Computed values

| Formula | System | Theory | Remark | Result |
|---|---|---|---|---|
| low-density a-InGaZnO4 model with ρ = 5.24 g·cm⁻³ | O atom (bonded to 2 In and 1 Ga; 3.50 Å from the defect) at an O vacancy (charge 0; the missing O was bonded to 3 In and 1 Zn; nearest metals In at 1.5 Å, In at 2.0 Å, Zn at 2.8 Å, In at 2.8 Å and In at 3.3 Å) | LAK on r2SCAN geometries | such values missed their lab check; a learned potential made the glass | ¹⁷O quadrupole coupling constant (C_Q) 4.86 MHz |
| a-SiO2 (4.1 OH/nm²) | Si atom (in C2H8NSi; bonded to 2 H and N, and to O of the surface) of the adsorbed product of the step O-SiH(NMe2)2* → O-SiH2(NMe2)* + MeN=CH2 (earlier: SiH(NMe2)3 binds at O-H and loses NMe2 as HNMe2), adsorbed at a surface density of 0.69 × 10¹⁴ per cm² | HSE06 ΔSCF on r2SCAN+rVV10 geometries | its lab check passed, but had no case like this; one small patch, and a learned potential made the glass; the surface is metastable, as it has a lower form; the product may have lower forms | Si 2p3/2 XPS binding energy referred to the vacuum level of the surface before adsorption and calibrated to a single measured peak 107.66 eV; XPS chemical shift of Si 2p3/2 from the substrate component -1.25 eV |
| free-standing (001) slab of monoclinic (P21/c) HfO2 with 8 cation layers | unpassivated | r2SCAN+rVV10 | not checked against measurements | separation of cation layers 1 and 2 (layer 1 outermost, mean of the two faces) 2.627 Å; separation of cation layers 2 and 3 (layer 1 outermost, mean of the two faces) 2.616 Å; separation of cation layers 3 and 4 (layer 1 outermost, mean of the two faces) 2.604 Å; separation of cation layers 4 and 5 (layer 1 outermost, mean of the two faces) 2.600 Å |
| bare molybdenum(110) | reaction C2H3O* + H2 → C2H4O + H* at a full inhibitor layer of acetic acid (bound by AcOH → C2H3O* + O* + ½ H2; 3.9 per nm²), 1.54 nm² periodic slab, gas held at 10 Pa | transition-state theory on r2SCAN+rVV10 | this method missed its lab check on layers' densities and losses | kB T² d ln k/dT for the reaction from the adsorbed state at 250 °C 0.24 eV; log10 A (s⁻¹), reaction from the adsorbed state, 250 °C 9.3; log10 of the first-order rate constant for reaction of the adsorbed species, in s⁻¹, at 250 °C 7.0; log10(k_rev/s⁻¹) at 250 °C 7.8; Arrhenius activation energy of the gaseous product's desorption step, 250 °C 1.44 eV; log₁₀ of the Arrhenius prefactor for desorption of the gaseous reaction product, in s⁻¹, at 250 °C 18.7 |
| otherwise clean Si(001)-(2×1) surface | band of the bend of SiH bonded to Ge and two Si (mixed with the bend of SiH bonded to three Si; the higher in wavenumber of 2 such; one mode per cell) at the reacting site after the step SiH2* → SiH* + H* (bridging neighbouring atoms of two dimers in one row (Si and Ge)), lateral cell size 2.4 nm² | PBEsol | not checked against measurements; the product may have lower forms; rough, from few k-points | integrated IR absorption intensity per cell, summed over both in-plane polarisations 540 km/mol |